ordered Mg0.5Zn0.5PbBr4 (C2/m), -4.5% uniaxial strain along [010], other dimensions held | HLE17 | computed smallest direct gap 3.498 eV
MgB (R-3m) | DFT-HSE06 | density of states within about 0.2 eV of the Fermi level 0.147 states/eV per atom
Y2OSeF2 (R-3m) | r2SCAN+rVV10 | computed smallest direct gap 3.335 eV
ordered Ba1.5Sr0.5Ag2S3 (Cm), on the lattice of Ba3SrAg4Se6 | DFT-HSE06 | computed band gap 2.16 eV